crystal & case & functional & remark & result \\
\hline
amorphous ternary oxide containing indium and gallium in a mole ratio of 1 to 5 & Ga atom (bonded to 5 O at 1.90 to 1.99 Å), melt-quench model no. 6, without defects & LAK on r2SCAN geometries & such values missed their lab check; a learned potential made the glass; the sign means little, as η is near 1 & nuclear quadrupole coupling constant C_Q of ⁷¹Ga -10.4 MHz \\
Ru(0001) (clean) & band of the antisymmetric N-H stretch of NH2 bonded to two Ru (2 modes per cell) at the reacting site after the step N2H4 → NH2* + NH2* (N2H4 dissociates at its N-N bond), lateral cell size 1.0 nm² & r2SCAN+rVV10 & not checked against measurements; the product may have lower forms & IR intensity per cell with the field normal to the surface 0.0 km/mol \\